ωB97M-V/SMD//B3LYP-D4 with no outer waters run on reaction [Pb(H2O)6]²⁺ + C2H4NO2⁻ ⇌ [Pb(C2H4NO2)(H2O)3]⁺ + 3 H2O in aqueous solution, ligand, in any protonation state: glycinate (remark: this method missed its lab check; the method's mean absolute error on like measurements is 8.1 log units) finished: log10 of the binding constant at 25 °C = 12.2, standard Gibbs energy of reaction at 25 °C = -69.7 kJ/mol
PBE0-D3(BJ)//ωB97X-D3(BJ) run on gas-phase dissociative ionization e⁻ + SiH3Et → SiH2Et + H⁺ + 2 e⁻ (remark: not checked against measurements) finished: thermochemical threshold energy at 0 K = 17.36 eV
DFT-r2SCAN run on amorphous multicomponent oxide with In, Ga and Zn cations in a mole ratio of 1:3:2, O atom (bonded to 1 In and 2 Zn; 1.62 Å from the defect) at interstitial H (charge +1; as a hydroxyl; nearest metals Zn at 2.4 Å, Ga at 2.4 Å, In at 2.7 Å, Zn at 3.1 Å and In at 3.1 Å) (remark: such values missed their lab check; a learned potential made the glass) finished: quadrupole coupling C_Q of ¹⁷O = 3.90 MHz, field-gradient asymmetry η = 0.72
rev-vdW-DF2 run on cyclic adsorbate cyclo[C(CH2CH3)CH2CH2CH2CH2CH2] on a Ru(10-11) slab (remark: this method missed its lab check) finished: formation energy (against CH4(g) and H2(g)) = 4.73 eV
rev-vdW-DF2 run on parallel bilayer of PtSe2 on SnS2 in AbC CaB stacking, bottom-up stacking notation, uppercase anions, strained into a commensurate 1×1 cell (remark: not checked against measurements) finished: electrostatic potential step (vacuum above minus below) = -37.6 mV
ωB97M-V/SMD//B3LYP-D4 with no outer waters run on [CdF(OH)(H2O)3](aq), distorted trigonal bipyramidal, singlet (remark: a structure keeps a stray imaginary mode) finished: HOMO energy = -10.113 eV, LUMO energy (may be a diffuse state) = 0.453 eV, continuum solvation energy = -200.4 kJ/mol, dipole moment = 11.20 D
HISS run on Y substituting for Al near the a-Al2O3/a-In3GaZn2O8 interface, 0.5 Å into the amorphous In3GaZn2O8 from interface 1, at a site bonded to 5 O, Fermi level at the VBM of amorphous In3GaZn2O8, against hcp Y and fcc Al (remark: one site in one model; a hybrid's energy for a metal is a doubtful reference; not checked against measurements) finished: formation energy (charge 0) = -0.58 eV
LAK on r2SCAN geometries run on In2O3 (amorphous), In atom (bonded to 7 O at 2.18 to 2.64 Å), non-defective cell, melt-quench realization 2 (remark: such values missed their lab check, which had only other elements; a learned potential made the glass) finished: quadrupole coupling C_Q of ¹¹⁵In = 123 MHz
rev-vdW-DF2 run on Si(001)-(2×1) surface terminated with hydrogen except at the reaction site, band of the twist of SiH2 bonded to Cl and Si (one mode per cell) at the reacting site after the step SiH2Cl2(g) → SiH2Cl* + Cl* (at the two atoms of one dimer (bare Si and bare Si)), 2.4 nm² per periodic cell (remark: not checked against measurements; the product may have lower forms) finished: infrared intensity (per cell, field normal to the surface) = 0.0 km/mol
r2SCAN+rVV10 run on Si36N22C28H54 model of a-SiCN:H at 39 at% H, reaction Si-CH3 + HF → Si-F + CH4 of one molecule with one Si-CH3 bond, scission of a representative 1.86 Å bond, with 3 N and 1 C around the attacked silicon and 3 H and 1 Si around the leaving carbon, whose other bonds lie 109°, 112° and 113° from it (remark: the glass is a bond-switching model) finished: computed gap of the cell at Γ (before the molecule comes) = 3.94 eV, computed gap of the cell at Γ (with the molecule beside it, before it reacts) = 4.02 eV, computed gap of the cell at Γ (at the transition state) = 3.89 eV, computed gap of the cell at Γ (in the product) = 4.01 eV
r2SCAN+rVV10 run on bare (0001) surface of α-Al2O3, Al atom (bonded to 3 C, and to O and Al of the surface) of intact adsorbed AlEt3, surface coverage 0.73 nm⁻² (remark: at best metastable, as a reacted form is lower) finished: shortest bond length Al-C = 1.99 Å, longest bond length Al-C = 2.29 Å, bond length Al-O (to the surface) = 1.87 Å, bond length Al-Al (to the surface) = 2.81 Å, height above the adsorbate-free surface's top heavy atom = 1.7 Å
r2SCAN-D4//ωB97X-D3(BJ) run on gaseous Ga(NH2)3, name: triamidogallium (remark: this method's mean absolute error is over its lab check's limit) finished: vertical ionization energy = 8.53 eV
r2SCAN+rVV10 run on bare Mo(110), MoO2Cl2 adsorbed on a full inhibitor layer of CF3COOH (bound by CF3COOH → C2OF3* + O* + ½ H2; 3.9 per nm²), 1.54 nm² cell finished: shortest distance from the molecule's O to the surface's Mo = 2.03 Å, shortest distance from the molecule's Mo to an inhibitor's O = 2.06 Å, height of the precursor's Mo above the undisturbed layer's top heavy atom = -0.9 Å, net Bader charge of the adsorbed molecule = -0.43 e
PBEsol with a finer k-mesh on r2SCAN+rVV10 geometries run on a shorted capacitor of wurtzite AlN (0001) between RhAl(110) electrodes, 8 cation planes thick, CsCl-type RhAl strained to fit the film, abrupt single-domain model (remark: the same calculation in r2SCAN+rVV10 missed its lab check; the electrode is strained by up to 6.4%; sensitive to the k-mesh; includes any change in the interface's bonding) finished: change in the electron barrier on polarization switching (pointing away from the electrode minus toward it) = 0.22 eV
LAK on r2SCAN geometries run on a-InGaO (In:Ga = 1:1), O atom (bonded to 2 In and 1 Ga; 3.43 Å from the defect) at an O vacancy (charge +2; the missing O was bonded to 4 In; nearest metals In at 2.1 Å, In at 2.2 Å, In at 2.5 Å, In at 2.7 Å and Ga at 3.7 Å) (remark: such values missed their lab check; a learned potential made the glass) finished: quadrupole coupling C_Q of ¹⁷O = 4.35 MHz
DFT-HSE06 run on monoclinic gallium sesquioxide, N_{i} center, charge +2, spin 1/2, about C1 symmetry, nucleus: Ga with 3 O at 1.79 to 1.82 Å and 1 N at 1.98 Å, 1.98 Å from the atom with the most spin (remark: the isotropic part lacks core polarization) finished: principal ⁶⁹Ga hyperfine value (smallest in size) = -36.2 MHz, principal ⁶⁹Ga hyperfine value (middle in size) = -39.6 MHz, principal ⁶⁹Ga hyperfine value (largest in size) = -45.9 MHz
ωB97M-V/SMD//B3LYP-D4 with 12 explicit outer waters and a learned potential's vibrations run on aqueous conversion of [Sc(H2O)7]³⁺ (capped trigonal prismatic, singlet) to [Sc(H2O)8]³⁺ (square antiprismatic, singlet), balanced with H2O(l) (remark: not checked against measurements; unsure by about 10 kJ/mol) finished: standard Gibbs energy change at 25 °C = 9.0 kJ/mol
ωB97M-V/SMD//B3LYP-D4 with no outer waters and a literature proton hydration energy run on aqueous-phase conversion of [VOCl2(H2O)3]⁺ to [VOCl2(OH)(H2O)2] with release of H⁺ (remark: this method missed its lab check; the method's mean absolute error on like measurements is 4.1 log units) finished: pKa at 25 °C = -14.0, standard Gibbs energy of reaction at 25 °C = -79.8 kJ/mol
B2GP-PLYP-D3(BJ)//ωB97X-D3(BJ) run on gaseous ZrClI, name: chloroiodozirconium (remark: not checked against measurements; a ground state's spin is unsure) finished: adiabatic electron affinity = 1.53 eV
rev-vdW-DF2//r2SCAN+rVV10 run on amorphous SiO2 with 4.1 OH per 100 Å² of surface, reaction O-[C5H13O2Si]* + Hf(OtBu)4 → O-Hf(OtBu)3* + [C5H13O2Si]OtBu (Hf(OtBu)4 = tetrakis(tert-butoxo)hafnium) at a full inhibitor layer of trimethoxy(propyl)silane (bound by Si(nPr)(OMe)3 + H* → SiC5H13O2* + CH4O; 2.8 per nm²), in-plane cell area 1.45 nm² (remark: not checked against measurements; from a constrained structure, not a true saddle; one patch of a glass that a learned potential made; the slab has a lower form) finished: transition-state energy (relative to the separated reactants) = 4.79 eV, activation barrier (from the adsorbed state) = 5.57 eV
PBE0-D3(BJ)//ωB97X-D3(BJ) run on loss of NH3 from InCl(NH3) to give InCl in the gas phase (remark: not checked against measurements) finished: bond dissociation energy at 0 K = 0.46 eV
PBE0-D3(BJ)/SMD//B3LYP-D4 with no outer waters run on aqueous conversion of [In(C3H3O4)(H2O)5]²⁺ (octahedral, singlet, ligand bound by 1 carboxyl O, protonated at carboxyl O) to [In(C3H3O4)(H2O)5]²⁺ (pentagonal bipyramidal, singlet, ligand bound by 2 carboxyl O, protonated at carboxyl O), ligand, in any protonation state: malonate (remark: not checked against measurements) finished: standard Gibbs energy change at 25 °C = 15.1 kJ/mol
transition-state theory on RPBE with r2SCAN+rVV10's prefactor run on one adsorbed Ru atom on an Os(0001) substrate (remark: the same calculation in r2SCAN+rVV10 missed its lab check on barriers; functionals disagree on its spin) finished: rate per path of hopping in the easiest direction (25 °C) = 450 s⁻¹, rate per path of hopping in the easiest direction (100 °C) = 42000 s⁻¹, rate per path of hopping in the easiest direction (250 °C) = 7.6e+06 s⁻¹, rate per path of hopping in the easiest direction (400 °C) = 1.3e+08 s⁻¹
transition-state theory on optB88-vdW//r2SCAN+rVV10 run on bare TiN(100), bis(tert-butylimido)bis(dimethylamido)molybdenum adsorbed on a full inhibitor layer of butanethiol (bound by BuSH → C4H9S* + ½ H2; 5.6 per nm²), 1.78 nm² cell (remark: not checked against measurements; the reference layer relaxed to a lower form; with estimated vibrations) finished: log10 of the rate constant of molecular desorption in s⁻¹ (150 °C) = 11.2, log10 of the rate constant of molecular desorption in s⁻¹ (250 °C) = 12.9